First-principles data

With DFT-r2SCAN, we obtain for SrZr2N3 (Immm, no. 71) a L* value of 52, an a* of 1, a b* (CIELAB color) of -3 and a C* (CIELAB color) of 4.
Calculations on Ta3Nb4Au (Pmmm, no. 47) with DFT-r2SCAN (remark: metallic, and in good metals electrons carry most of the heat) yield a Pugh's ratio B/G of 3.45, a vl of 4.54 km/s, a transverse elastic wave velocity vt of 2.08 km/s, a Debye sound velocity vD of 2.34 km/s, a characteristic Debye temperature Θ of 267 K and a minimum lattice thermal conductivity κ_min of 0.71 W m-1 K-1.
With DFT-r2SCAN, we obtain for FeRhPtGa (I-4m2, no. 119) an absolute local spin moment on Fe including SOC of 3.37 μB, an absolute local spin moment on Rh including SOC of 0.52 μB, an absolute local spin moment on Pt including SOC of 0.26 μB and a spin contribution to the total magnetic moment with SOC of 4.04 μB per formula unit.
Calculations on α-EuB3O6 with DFT-r2SCAN yield an absolute difference between majority- and minority-spin VBM energies of 0.34 eV and an onset of opposite-spin states above the bottom of the conduction band of 3.90 eV.